A Cl atom (bonded to Si, and to Hf of the surface; one of 2 alike) of intact adsorbed SiCl4 on bare monoclinic HfO2(-111) (coverage 0.76 per nm²) was studied in r2SCAN on r2SCAN+rVV10 geometries (remark: at best metastable, as a reacted form is lower), where its Bader charge of Cl (ground state) equals -0.73 e, its Bader charge of Cl (with the core hole, counting its charge) equals -0.02 e, its adsorbate's gain of Bader electrons with the core hole (which overstates the charge transfer) equals 0.17 and its range of the initial-state Cl 2p3/2 shifts over the like atoms (highest less lowest) equals 0.18 eV.

Cl on O's site next to Si on Al's site in alpha-Al2O3 (R-3c) (charge 0, atom: Cl with 3 Al at 2.12 to 2.21 Å and 5 O at 2.64 to 2.70 Å, part of the defect) was studied in r2SCAN, where its Bader charge of Cl (ground state) equals -0.87 e.

an excess chlorine atom in a-MoN (in one cell, at the most stable site, with nearby atoms Mo 2.54, Mo 2.58, Mo 2.58, N 2.91 Å away) was studied in r2SCAN (remark: a most stable site has a host atom moved to another place, and a lower one may have been missed; a learned potential made the glass), where its Bader charge of Cl equals -0.64 e, its rough partial volume of Cl equals 5.2 Å³ and its largest displacement of a host atom (one of N) equals 3.06 Å.

A Cl atom (bonded to Nb; Cl-Nb 2.26 Å) of intact adsorbed NbCl5 on amorphous SiO2 with 4.1 OH per nm² (coverage 0.69 per nm²) was studied in r2SCAN on r2SCAN+rVV10 geometries (remark: one small patch, and a learned potential made the glass; the surface is metastable, as it has a lower form), where its Bader charge of Cl (ground state) equals -0.45 e, its Bader charge of Cl (with the core hole, counting its charge) equals 0.13 e and its adsorbate's gain of Bader electrons with the core hole (which overstates the charge transfer) equals 0.11.

Within r2SCAN on r2SCAN+rVV10 geometries, a Cl atom (bonded to 3 Rh of the surface) of reacted HCl (split into Cl (on Rh) and H (on Rh)) on bare Rh(111) (coverage 1.01 per nm²) (remark: other products may be lower) is found to have a Bader charge of Cl (ground state) of -0.40 e, a Bader charge of Cl (with the core hole, counting its charge) of -0.01 e and an adsorbate's gain of Bader electrons with the core hole (which overstates the charge transfer) of 0.61.

A Cl atom (bonded to Si) of intact adsorbed SiCl4 on clean Ir(111) surface (coverage 0.98 per nm²) was studied in r2SCAN on r2SCAN+rVV10 geometries (remark: at best metastable, as a reacted form is lower), where its Bader charge of Cl (ground state) equals -0.71 e.

Within r2SCAN on r2SCAN+rVV10 geometries, a Cl atom (bonded to In; one of 3 alike) of intact adsorbed InCl3 on β-Si3N4(0001) termination carrying 6.0 NH2 + 6.0 NH per nm² (coverage 0.67 per nm²) is found to have a Bader charge of Cl (ground state) of -0.63 e, a Bader charge of Cl (with the core hole, counting its charge) of 0.09 e, an adsorbate's gain of Bader electrons with the core hole (which overstates the charge transfer) of 0.13 and a range of the initial-state Cl 2p3/2 shifts over the like atoms (highest less lowest) of 0.17 eV.

Within r2SCAN on r2SCAN+rVV10 geometries, a Cl atom (bonded to 3 Cu of the surface; one of 3 alike) of reacted PCl3 (split into P (on Cu) and 3 × Cl (on Cu)) on clean Cu(111) surface (coverage 1.14 per nm²) (remark: other products may be lower) is found to have a Bader charge of Cl (ground state) of -0.52 e, a Bader charge of Cl (with the core hole, counting its charge) of -0.01 e, an adsorbate's gain of Bader electrons with the core hole (which overstates the charge transfer) of 0.61 and a range of the initial-state Cl 2p3/2 shifts over the like atoms (highest less lowest) of 0.11 eV.